Simulation summary

compound; symmetry; theory; remark; energy of mixing ΔE_mix (reference states: ZnIn2O4 and CdIn2O4, both in space group Fd-3m) [meV/atom]
cubic ZnCdIn4O8; F-43m; LDA; doubtful: it includes the strain energy of another functional's geometry; 11.06